First-principles data

At the GFN1-xTB (tight binding) level, Cu₂HgBr₃I in P1, no. 1 shows a bulk modulus of 18 GPa. At the PBEsol level, Fr₂NaGaF₆ in Fm3̄m, no. 225 shows a bulk modulus of 40 GPa.